Computed values

Task: estimate the r2SCAN+rVV10 with HSE06 band edges result for I41/a CaWO4(001) on Pbcn CaNb2O6(010).
Answer: valence-band offset (film minus the substrate) 0.0325 eV and conduction-band offset (film minus the substrate) 0.329 eV

Q: What does r2SCAN+rVV10 with HSE06 band edges give for a film of cubic SrCl₂(111) on SiO₂(100) [P4₃2₁2]?
A: The valence-band offset (film minus the substrate) is 1.62 eV and the conduction-band offset (film minus the substrate) is 0.675 eV.

Task: estimate the r2SCAN+rVV10 with HSE06 band edges result for a film of cubic SrF₂(111) on B1 MgO(100).
Answer: valence-band offset (film minus the substrate) -3.34 eV and conduction-band offset (film minus the substrate) -0.966 eV

Q: What does r2SCAN+rVV10 with HSE06 band edges give for a film of rhombohedral BaSnF₆(11-20) on tetragonal CuAlS₂(101)?
A: The valence-band offset (film minus the substrate) is -6.41 eV and the conduction-band offset (film minus the substrate) is -1.79 eV.

Q: What does r2SCAN+rVV10 with HSE06 band edges give for a film of cubic NaBr(110) on orthorhombic Zn₂SnO₄(010) [spinel (110)]?
A: The valence-band offset (film minus the substrate) is -0.273 eV and the conduction-band offset (film minus the substrate) is 2.25 eV.

Q: What does r2SCAN+rVV10 with HSE06 band edges give for a film of cubic RbBr(100) on tetragonal BaS₃(100), coincidence cell 2?
A: The valence-band offset (film minus the substrate) is -1.41 eV and the conduction-band offset (film minus the substrate) is 1.49 eV.

Task: estimate the r2SCAN+rVV10 with HSE06 band edges result for a film of t-HfO₂(100) on cubic InP(110).
Answer: valence-band offset (film minus the substrate) -2.95 eV and conduction-band offset (film minus the substrate) 1.97 eV

Task: estimate the r2SCAN+rVV10 with HSE06 band edges result for a film of trigonal BeF₂(10-11) on cubic SrF₂(110).
Answer: valence-band offset (film minus the substrate) -2.90 eV and conduction-band offset (film minus the substrate) -0.902 eV